Simulation summary

Crystal; Symmetry; Functional; Remark; Result
monoclinic Na2CoF5; C2/c; r²SCAN; -; magnetization M 0.00 μB per atom
Pd2Co7Sn3; P3m1; GGA-PBEsol; -; average volume per atom 13.4 Å^3/atom
orthorhombic Mn4O5; Cmcm; HSE; not the ground state; computed E_gap 0.00 eV
hexagonal Eu3PBi; P-6m2; GGA-PBE; -; magnetization M 4.20 μB per atom